With RPBE + defect scattering theory, we obtain for a fluorine interstitial defect in cubic silver [Fm-3m] a residual resistivity in the dilute limit of 3.46 μΩ cm per at.%.